Pt2Cu3 in R-3m / r2SCAN meta-GGA / mean E_vac for a set of vacancies: 1.12 eV
ordered Hf0.5Zr1.5C in No. 166, (01-12) facet, slab: large / RPBE / adsorption energy of atomic hydrogen at the GGA-RPBE level: -0.89 eV / DFT-RPBE OH adsorption energy: -1.789 eV / ΔE_H* − ΔE_OH* from RPBE: 0.90 eV
Li16MnFe8B7O32 in C2 / HSE06 hybrid DFT / theoretical electronic band gap: 2.54 eV
WNi6Zn in Cmmm, (001) surface / r2SCAN meta-GGA / specific surface energy: 2.30 J m⁻²
ScSnO in P4/nmm, (102) surface / r2SCAN meta-GGA / specific surface energy: 0.70 J m⁻²
In2BaTe4 in No. 97 / derived from HSE06, and from the study of doping limits (r2SCAN+rVV10, against HSE06's band edges) / width of the Fermi-level window between the doping limits: 1.50 eV
AgBa in No. 62, neutral point defect V_Ba / r2SCAN meta-GGA / ΔM_tot per vacancy: 0.00 Bohr magnetons
Al2SeS2 in Cc / r2SCAN meta-GGA / modulus of rigidity: 25 GPa / Young's modulus of elasticity: 60 GPa
In2Mg3Se6 in No. 146 / G0W0 from r2SCAN (with r2SCAN's spin-orbit coupling added) / minimum vertical band gap from one-shot GW with spin-orbit coupling: 2.56 eV / theoretical Eg,dir − Eg (G0W0+SOC): 0.00 eV
GaSrAsO in No. 63 / r2SCAN+rVV10 / bulk modulus B0: 64 GPa
ZrKS2 in No. 166, (0001) facet / r2SCAN meta-GGA / specific surface energy: 0.55 J m⁻²
Mg6GeO8 in No. 225, (100) facet / r2SCAN meta-GGA / cation-site H2O adsorption energy: -0.75 eV / cation-site NH3 adsorption energy: -0.69 eV / relative energy of adsorption ΔEad(H2O) − ΔEad(NH3) at a surface metal or metalloid ion: -0.05 eV
Zr26Hf27GaN54 in No. 2 / r2SCAN meta-GGA / mean atomic volume: 11.8 Å³ per atom
GaNi2Ba2 in No. 164 / r2SCAN+rVV10 / density: 5.42 g/cm3 / energy above the convex hull of competing phases: 0 meV/atom / cohesive energy: 3.70 eV atom⁻¹ / DOS at the Fermi level: 0.68 per eV per atom
Pd3Mg2Sb in No. 164, neutral point defect V_Sb / r2SCAN meta-GGA / ΔM_tot per vacancy: 0.00 Bohr magnetons
Al3Ca3N5 in No. 2, (10-1) facet / r2SCAN meta-GGA / specific surface energy: 1.23 J m⁻²